Calculated properties

## AsMo<sub>3</sub>P<sub>6</sub>SbW [Cm]
hybrid DFT (HSE06) results
formation energy from the elements: -0.43 eV per atom

## Ca<sub>2</sub>GaMg<sub>3</sub> [R-3m]
rev-vdW-DF2 results
remark: doubtful: it includes the strain energy of another functional's geometry
formation energy from the elements: -0.22 eV per atom

## Ba<sub>3</sub>BrFN<sub>2</sub>Sr [Pm]
SevenNet-0+D3(BJ) (machine-learned potential) results
formation energy from the elements: -1.66 eV per atom

## IrCuS3 [C2/m]
DFT (PBEsol) results
formation energy from the elements: -0.33 eV per atom

## HfGe2 [Cmcm]
BEEF-vdW results
remark: doubtful: it includes the strain energy of another functional's geometry
formation energy from the elements: -0.41 eV per atom

## S<sub>4</sub>Se<sub>2</sub>Sn<sub>3</sub> [C2/m]
rev-vdW-DF2 results
formation energy from the elements: -0.45 eV per atom

## Br<sub>2</sub>KLi [Cmcm]
DFT (PBEsol) results
formation energy from the elements: -1.76 eV per atom

## Sr4Ru2CoNiSi4 [I-42m]
DFT (r2SCAN) results
formation energy from the elements: -0.56 eV per atom

## Mg<sub>2</sub>Ru<sub>4</sub>ScZr<sub>5</sub> [I4/mmm]
PET-MAD-S 1.6 (machine-learned potential) results
formation energy from the elements: -0.44 eV per atom

## ScSiGeTaO8 [I-4m2]
vdW-DF2 results
formation energy from the elements: -2.88 eV per atom

## Cd<sub>3</sub>SSe<sub>2</sub> [Cc]
DFT (r2SCAN) results
formation energy from the elements: -0.76 eV per atom

## Nb<sub>4</sub>O<sub>15</sub>Pb<sub>2</sub>Sr<sub>3</sub> [P3m1]
MACE-MPA-0 (machine-learned potential) results
formation energy from the elements: -2.68 eV per atom

## Au<sub>5</sub>Sn<sub>4</sub> [I4/m]
DFT (r2SCAN) results
formation energy from the elements: -0.01 eV per atom

## Zn8N4H3F [C222]
PET-MAD-S 1.6 (machine-learned potential) results
formation energy from the elements: -0.18 eV per atom

## In2Ga3Sb5 [I-4m2]
SOGGA results
remark: doubtful: it includes the strain energy of another functional's geometry
formation energy from the elements: -0.04 eV per atom

## Cd<sub>2</sub>MgSTe<sub>2</sub> [P3m1]
WC results
remark: doubtful: it includes the strain energy of another functional's geometry
formation energy from the elements: -0.57 eV per atom